| compound | space group | system | theory | E$_{surf}$ [J/m²] |
|---|---|---|---|---|
| V$_{3}$O | No. 12 | (010) slab | r²SCAN | 2.27 |